First-principles data

FeRu4Ir4 (I4/mmm); r2SCAN; magnetisation μ$_{0M}$: 0.18 T; P(E$_F$): -18 %
Zn$_3$V$_4$Hf$_2$C$_3$ (C2/c); r2SCAN; magnetisation μ$_{0M}$: 0.066 T; P(E$_F$): -5 %
URa$_2$S$_4$ (Pbam); r²SCAN+rVV10; magnetisation μ$_{0M}$: 0.11 T
VSb$_2$Se$_4$ (C2/m); r²SCAN+rVV10; magnetisation μ$_{0M}$: 0.19 T
CoMnHf$_2$ (P4/mmm); r2SCAN; magnetisation μ$_{0M}$: 0.050 T; P(E$_F$): 52 %
Li4Np3VSe8 (R-3m); r2SCAN; magnetisation μ$_{0M}$: 0.44 T; P(E$_F$): 100 %
Co7Ir3 (C2/m); r2SCAN; magnetisation μ$_{0M}$: 1.57 T; P(E$_F$): -52 %
GaCu$_3$Ti$_4$ (R$\bar{3}$m); r2SCAN; magnetisation μ$_{0M}$: 0.29 T; P(E$_F$): -1 %